DFT results

YbRhIn₅ (No. 123) was studied in optPBE-vdW (remark: doubtful), where its density of states within about 0.4 eV of the Fermi energy equals 0.409 states/eV per atom.